formula & symmetry & system & theory & atomic volume [Å3/atom] \\
\hline
Ru₂PbO₆ & P3̄1m, #162 & - & hybrid DFT (HSE06) & 13.6 \\
2H-tungsten ditelluride & P6₃/mmc, #194 & NSP calculation & r2SCAN+rVV10 & 25.7 \\
AlSbSiO6 & P42nm & - & DFT (r2SCAN) & 9.3 \\
La2Sn2O5 & P-4m2 & - & r2SCAN+rVV10 & 18.1 \\
TiGa₂S₅ & C2/m, #12 & - & r2SCAN+rVV10 & 21.9 \\
MoMn₂Si & Fm3̄m, #225 & - & DFT-PBEsol & 11.7 \\
BiCaK & P4/nmm, #129 & - & r2SCAN+rVV10 & 40.0 \\
Sr3YFeN4 & P21 & - & DFT (r2SCAN) & 18.1 \\
Y₂Ge & Imma, #74 & - & DFT (r2SCAN) & 26.2 \\
calcium indate (CaIn₂O₄) & Cmcm, #63 & - & DFT (r2SCAN) & 12.6 \\
YSnVS5 & P4/nmm & - & r2SCAN+rVV10 & 21.4 \\
CoFeGe₂ & P3̄m1, #164 & - & DFT (r2SCAN) & 14.3 \\
CoAg₄S₃ & I4/mmm, #139 & - & r2SCAN+rVV10 & 16.6 \\
AlTaWO7 & P21 & - & r2SCAN+rVV10 & 10.9 \\
Mn₂Ge & P4/nmm, #129 & - & DFT (r2SCAN) & 14.7 \\
Al₂CuSbO₆ & P6₃/mcm, #193 & - & r2SCAN+rVV10 & 11.8 \\